Q: What does MACE-MPA-0 (machine-learned potential) give for substitutional aluminum on the gallium site (AlGa) (site 4 of 4) in Sc2TiGa9 [P4/mmm] (1 in 18)?
A: The energy of substitution is 0.03 eV.

Q: What does PBEsol give for a (11-20)-cut slab of Sc2AsSe (about 10 Å thick ({110} on the underlying cubic axes))?
A: The mean density of states in a window of roughly ±0.2 eV centred on E_F is 0.483 states/eV per atom.